Computed values

rhombohedral Mg<sub>2</sub>SSe (R-3m, #166), V<sub>S</sub> defect by DD-RSH-CAM → (2+/+) charge transition level above the VBM 2.09 eV, (2+/+) charge transition level below the CBM 1.32 eV, (+/0) charge transition level above the VBM 2.34 eV, (+/0) charge transition level below the CBM 1.06 eV
tetragonal NaPZn (P4/nmm, #129), H<sub>i</sub> defect by HSE → (+/−) charge transition level above the VBM 0.99 eV, (+/−) charge transition level below the CBM 0.78 eV
tetragonal Ba<sub>2</sub>N<sub>2</sub>Zn (I4/mmm, #139), Ba<sub>i</sub> defect by HSE (remark: further charges may be stable) → (2+/+) charge transition level above the VBM 1.23 eV, (2+/+) charge transition level below the CBM 0.05 eV, (+/0) charge transition level above the VBM 1.26 eV, (+/0) charge transition level below the CBM 0.01 eV
triclinic In<sub>2</sub>O<sub>5</sub>P (P-1, #2), N<sub>O</sub> defect, Wyckoff site 2i, x = 0.21, y = 0.18, z = 0.71 by HSE (remark: further charges may be stable) → (+/−) charge transition level above the VBM 1.16 eV, (+/−) charge transition level below the CBM 2.18 eV
monoclinic AgCdInSe<sub>3</sub> (Cm, #8), N<sub>Se</sub> defect, Wyck. 2a, frac. coords. 0.17 0 0.9 by r2SCAN+rVV10 with HSE06 band edges → (0/−) charge transition level above the VBM 0.04 eV, (0/−) charge transition level below the CBM 0.70 eV
anorpiment (arsenic trisulfide) (P-1, #2), Sn<sub>As</sub> defect, Wyckoff site 2i, x = 0.06, y = 0.14, z = 0.33 by DD-RSH-CAM → (+/0) charge transition level above the VBM 0.44 eV, (+/0) charge transition level below the CBM 2.60 eV, (0/−) charge transition level above the VBM 1.12 eV, (0/−) charge transition level below the CBM 1.92 eV
orthorhombic MgSiN2 (Pna21), P on Si's site by DD-RSH-CAM → (+/−) charge transition level above the VBM 5.71 eV, (+/−) charge transition level below the CBM 0.74 eV
Ba2Mg(BO3)2 (R-3m), Li on Mg's site by DD-RSH-CAM (remark: further charges may be stable) → (0/−) charge transition level above the VBM 1.63 eV, (0/−) charge transition level below the CBM 6.83 eV
monoclinic zirconia, Cl<sub>O</sub>-N<sub>O</sub> complex by r²SCAN (remark: Cl_O–N_O(+6) may not be converged; Cl_O–N_O(+5) may not be converged) → (6+/5+) charge transition level above the VBM 0.14 eV
trigonal AgInP<sub>2</sub>Se<sub>6</sub> (P-31c, #163), S<sub>Se</sub> defect by r2SCAN+rVV10 with HSE06 band edges → (+/0) charge transition level above the VBM 0.10 eV, (+/0) charge transition level below the CBM 1.35 eV
BeAs2 (C2/c), C on As's site, site 8f at 0.17 0.06 0.93 by HSE → (0/−) charge transition level above the VBM 0.03 eV, (0/−) charge transition level below the CBM 0.98 eV
orthorhombic CdCu<sub>2</sub>Se<sub>2</sub>SiTe<sub>2</sub> (Fmm2, #42), Ni<sub>Cu</sub> defect by r2SCAN+rVV10 with HSE06 band edges → (+/0) charge transition level above the VBM 0.49 eV, (+/0) charge transition level below the CBM 0.69 eV
monoclinic K<sub>3</sub>O<sub>3</sub>SV (P2<sub>1</sub>/m, #11), Vac<sub>V</sub> defect by r2SCAN with HSE06 band edges (remark: further charges may be stable) → (+/0) charge transition level above the VBM 3.03 eV, (+/0) charge transition level below the CBM 1.30 eV
trigonal BiGaO<sub>6</sub>Te (P312, #149), Ga<sub>Te</sub> defect by r2SCAN with HSE06 band edges → (2−/3−) charge transition level above the VBM 0.70 eV, (2−/3−) charge transition level below the CBM 2.88 eV
BaMg3TiN4 (Cm), Mg on Ti's site by r2SCAN with HSE06 band edges (remark: further charges may be stable) → (−/2−) charge transition level above the VBM 1.05 eV, (−/2−) charge transition level below the CBM 2.27 eV
triclinic Ca<sub>2</sub>O<sub>10</sub>Si<sub>2</sub>TiZr (P-1, #2), Li<sub>Ca</sub> defect by HSE (remark: further charges may be stable) → (2+/+) charge transition level above the VBM 0.79 eV, (2+/+) charge transition level below the CBM 4.22 eV, (+/0) charge transition level above the VBM 1.12 eV, (+/0) charge transition level below the CBM 3.90 eV, (0/−) charge transition level above the VBM 1.15 eV, (0/−) charge transition level below the CBM 3.87 eV
rhombohedral CdF<sub>6</sub>Pd (R-3, #148), Y<sub>Cd</sub> defect by r2SCAN with HSE06 band edges (remark: further charges may be stable) → (+/0) charge transition level above the VBM 2.33 eV, (+/0) charge transition level below the CBM 1.75 eV
LuY3O6 (C2), interstitial Y by DD-RSH-CAM (remark: further charges may be stable) → (3+/2+) charge transition level above the VBM 5.00 eV, (3+/2+) charge transition level below the CBM 2.03 eV, (2+/0) charge transition level above the VBM 5.60 eV, (2+/0) charge transition level below the CBM 1.42 eV, (0/2−) charge transition level above the VBM 6.21 eV, (0/2−) charge transition level below the CBM 0.82 eV
triclinic La<sub>2</sub>O<sub>9</sub>W<sub>2</sub> (P-1, #2), O<sub>i</sub> defect by r2SCAN with HSE06 band edges → (0/2−) charge transition level above the VBM 2.23 eV, (0/2−) charge transition level below the CBM 2.25 eV
4H-silicon carbide, As<sub>Si</sub>-Mg<sub>Si</sub> complex by HSE → (+/0) charge transition level above the VBM 0.34 eV, (+/0) charge transition level below the CBM 2.80 eV, (0/−) charge transition level above the VBM 0.78 eV, (0/−) charge transition level below the CBM 2.36 eV
BaCaMgAsP (Cmc21), C on P's site by HSE → (0/−) charge transition level above the VBM 0.66 eV, (0/−) charge transition level below the CBM 0.65 eV
orthorhombic Cs<sub>2</sub>InP<sub>2</sub>Rb (Ibam, #72), H<sub>i</sub> defect by HSE → (+/−) charge transition level above the VBM 1.17 eV, (+/−) charge transition level below the CBM 0.39 eV
CaMgGe2O6 (C2/c), Mg vacancy by r2SCAN with HSE06 band edges (remark: further charges may be stable) → (−/2−) charge transition level above the VBM 2.18 eV, (−/2−) charge transition level below the CBM 2.99 eV
monoclinic Bi<sub>2</sub>CaO<sub>4</sub> (C2/c, #15), H<sub>i</sub> defect by r2SCAN with HSE06 band edges → (+/−) charge transition level above the VBM 2.97 eV, (+/−) charge transition level below the CBM 0.70 eV
monoclinic hafnium oxide (P2<sub>1</sub>/c, #14), C<sub>O</sub>-Li<sub>i</sub> complex by PBE0 (remark: the host may rearrange around C_O–Li_i(+7); C_O–Li_i(+7) may not be converged; C_O–Li_i(+5) may not be converged) → (7+/5+) charge transition level above the VBM 2.22 eV
monoclinic Al<sub>2</sub>As<sub>3</sub>Ga (Cc, #9), Si<sub>Al</sub> defect, Wyck. 4a, frac. coords. 0.0 0.25 0.5 by r2SCAN with HSE06 band edges (remark: further charges may be stable) → (+/−) charge transition level above the VBM 2.03 eV, (+/−) charge transition level below the CBM 0.05 eV
orthorhombic yttrium sulfide (Y<sub>2</sub>S<sub>3</sub>) (Pnma, #62), Mg<sub>Y</sub> defect, Wyckoff position 4c at (0.01, 0.25, 0.19) by HSE → (+/−) charge transition level above the VBM 0.50 eV, (+/−) charge transition level below the CBM 0.96 eV
HgBeSe2 (Pna21), Se vacancy, site 4a at 0.11 0.15 0.6 by HSE → (2+/0) charge transition level above the VBM 0.94 eV, (2+/0) charge transition level below the CBM 0.98 eV, (0/2−) charge transition level above the VBM 1.80 eV, (0/2−) charge transition level below the CBM 0.11 eV
monoclinic AsS<sub>2</sub> (P2<sub>1</sub>, #4), Cl<sub>S</sub> defect, Wyck. 2a, frac. coords. 0.32 0.51 0.44 by HSE → (+/−) charge transition level above the VBM 1.14 eV, (+/−) charge transition level below the CBM 0.92 eV
α-Al2O3 (R-3c), Hf on Al's site by HSE → (+/0) charge transition level above the VBM 6.77 eV, (+/0) charge transition level below the CBM 1.33 eV, (0/−) charge transition level above the VBM 7.43 eV, (0/−) charge transition level below the CBM 0.67 eV
monoclinic HZO (HfZrO<sub>4</sub>) (Pc, #7), Si<sub>Hf</sub> defect, ordered alloy by PBE0 → (+/0) charge transition level above the VBM 1.41 eV, (0/−) charge transition level above the VBM 5.30 eV
WMoSe4 (P-6m2), Se vacancy, site 2g at 0 0 0.37 by r2SCAN+rVV10 with HSE06 band edges → (0/−) charge transition level above the VBM 0.93 eV, (0/−) charge transition level below the CBM 0.49 eV